First-principles data

CuPdNiGa (space group F4̄3m), at 2.5 gigapascals
functional: LDA
computed E_gap: 0.00 eV

ferroelectric LiNbO3 (space group R3c)
functional: HSE06@PBE
computed E_gap: 5.46 eV
measured: optical gap 3.8 eV (single crystal, approximate, absorption edge at 330 nm)

K₂OsF₅Br (space group I4mm)
functional: HSE06
computed E_gap: 0.00 eV

TaWSe₂Te₂ (space group P6̄m2), at 6 gigapascals
functional: MS2
computed E_gap: 0.00 eV

In₃GaS₄ (space group Cm)
functional: PBE+D3(BJ)
computed E_gap: 0.84 eV

HfNI, 2D form, isotropic in-plane strain of -2%
functional: HSEsol
computed E_gap: 1.62 eV

AlScO₃ (space group P3m1)
functional: GW (G0W0 from PBE)
computed E_gap: 5.46 eV

Ga₂Al₄As₃Sb₃ (space group Cm), sheared by +2.25% between the [100] and [010] axes
functional: r²SCAN
computed E_gap: 0.73 eV

NbTe₂, 2D form, constrained to the VTe₂ lattice
functional: r²SCAN
computed E_gap: 0.00 eV

thenardite (Na2SO4) (space group Fddd), +3% biaxial strain in the (001) plane
functional: PBEsol
computed E_gap: 4.87 eV

rutile TiO₂ (space group P4₂/mnm)
functional: r2SCAN+rVV10
computed E_gap: 2.21 eV
measured: band gap 3.0 eV (rutile, bulk)

Ga₂S₂Te (space group I4₁md), at 2 gigapascals
functional: HSE06@PBE
computed E_gap: 2.67 eV